Simulation summary

formula	symmetry	system	theory	remark	isotropic ¹¹⁹Sn hyperfine coupling a [MHz]	axial ¹¹⁹Sn hyperfine coupling b (A∥ = a + 2b) [MHz]
rutile SnO2	P42/mnm	Mg on Sn's site, charge 0, spin 1, about C2v symmetry, nucleus: Sn with 6 O at 2.05 to 2.08 Å, 4.82 Å from the atom with the most spin, mean of 4 alike	PBEsol on HSE06 geometries	not a gapped ground state in this method; the isotropic part lacks core polarization	14.7	-0.07